Compound & Functional & Film–substrate separation [Å] \\
\hline
Pb(111)–LiNbO3(11−20) interface & r2SCAN+rVV10 & 2.61 \\
Au(001)–SrO-terminated SrTiO3(001) interface & r2SCAN+rVV10 & 2.61 \\